1. NiCoSi₄ in Pmmn: r²SCAN density of states within about 0.4 eV of the Fermi level 0.177 states/eV per atom
2. Ga2PSb in Pmn21: r²SCAN energy of formation -0.3 eV per atom
3. GaPd₂La in P6₃/mmc, (101̄0) surface plane, t_film = 11.4 Å: HISS density of states within about 0.2 eV of the Fermi level 0.479 states/eV per atom
4. Ga₂Sr₂Ge in C2/m, (010) surface plane, t_film = 8.4 Å: vdW-DF-cx work function 2.8 eV
5. Ba7Sr4Ca in P-3m1, (10-10) surface, 11.7 Å film: LDA work function 0.9 eV
6. GaInMg₂ in P4/mmm: v2-sregTM density of states within about 0.4 eV of the Fermi level 0.373 states/eV per atom
7. MoV in Pm3̄m, (110) surface plane, t_film = 8.6 Å: PET-MAD-S 1.6 (machine-learned potential) surface energy 2.9 J/m²
8. GeSi₇ in R3̄m, As_Ge center, +0.8% biaxial strain in the (0001) plane (cubic {111}), 14.3% As substitution: GGA-PBEsol density of states within about 0.4 eV of the Fermi level 0.465 states/eV per atom
9. Sc₃AsS₂ in C2/m: GGA-PBEsol bulk modulus 102 GPa
10. TiZnBaSe₄, (100) slab, ~12 Å thick, indexed on the ordered crystal's axes, outermost Se replaced by Te: WC ionization potential 5.7 eV
11. AlAu₆Pd₂ in C2/m, (100) surface plane, t_film = 21.1 Å: vdW-DF3-opt2 theoretical band gap 0.0 eV
12. Rh₅Nb in Cmmm, (100) surface plane, t_film = 3.8 Å: HSE density of states within about 0.2 eV of the Fermi level 0.970 states/eV per atom
13. TiRu3RhAl3 in P4mm: SevenNet-0 (machine-learned potential) shear modulus (Hill average) 64.01 GPa, Young's modulus (Hill average) 174.1 GPa, elastic constant C11 284.8 GPa, elastic constant C12 166.6 GPa, elastic constant C13 165.5 GPa, elastic constant C33 297.7 GPa
14. Pt5Pd2Zn in Pbam, Mn substituting for Pt (site 3 of 3), 5% Mn: GGA-PBEsol (remark: doubtful) net spin moment of the cell 4.221 μB
15. SrLa2P2N6 in P-1, neutral N vacancy (site 3 of 3), 33-atom cell, from the pure elements: HSE (remark: doubtful: it includes the strain energy of another functional's geometry) defect formation energy 3.0 eV
16. TiAlN2 in R-3m: TM (remark: doubtful: it includes the strain energy of another functional's geometry) energy of formation -1.5 eV per atom
17. MoMgCaBaO₆ in F4̄3m: GGA-PBEsol (remark: doubtful) hole mass (harmonic mean over directions) 1.387 m_e
18. ZnPt₃Ti₂ in C2/m, (100) surface plane, t_film = 8.2 Å: GGA-PBEsol surface energy 2.1 J/m²
19. Ga₂CuAuLa in Cmme: r2SCAN+rVV10 density of states within about 0.4 eV of the Fermi level 0.502 states/eV per atom
20. Cr3MoFe2 in Amm2: SCAN+rVV10 (remark: doubtful) net moment 0.7 μB per atom
21. Lu₄Te₃S₃O in C2: HSE (remark: doubtful: it includes the strain energy of another functional's geometry) energy of mixing from Lu4Te3S4 and Lu4Te3O4 in the C2/m structure 69.36 meV/atom
22. Ag₂SrSeTe in P3m1: LDA theoretical widest gap near the Fermi level 0.249 eV, theoretical gap between filled and empty levels 0.249 eV
23. Hf6Fe2CoN6 in Fmmm: PBEsol+DMFT theoretical band gap 0.0 eV
24. Zn₂AgSc₄Mg in R3̄m, (112̄0) surface plane, t_film = 9.6 Å: r²SCAN surface energy 1.3 J/m²
25. CdPb₂Te₃ in P3̄m1, (101̄0) surface plane, t_film = 11.6 Å: optB88-vdW electron affinity 4.2 eV
26. PtCa₂O₄ in Pbam, (100) surface plane, t_film = 11.4 Å: GGA-PBEsol ionization potential 4.2 eV
27. Ni₂Co in Immm, (001) surface plane, t_film = 11.0 Å: PBEsol+DMFT largest lasting moment of a d shell in the paramagnet 1.173 μB, largest instantaneous moment of a d shell 1.710 μB, mass enhancement of the quasiparticles 2.746
28. RbCsBr₂F₂ in I4mm, Ba_Rb center, site fraction 1/5: r²SCAN theoretical widest gap near the Fermi level 1.081 eV, theoretical gap between filled and empty levels 1.081 eV
29. AlAg₂Ba in P6₃/mmc: GGA-PBEsol bulk modulus 46 GPa
30. Mg4La2IrCu in Amm2, neutral Mg vacancy (next to 2 Cu, 1 Ir, 5 La and 4 Mg), 24-atom cell: GGA-PBEsol density of states within about 0.4 eV of the Fermi level 0.637 states/eV per atom
31. SnFe₃, (101̄0) slab, ≈9 Å thick, Sn → Pb substitution at the outermost Sn sites: HSE03 theoretical band gap 0.0 eV
32. CoMnBaP₂ in I4̄m2: GGA-PBEsol bulk modulus 97 GPa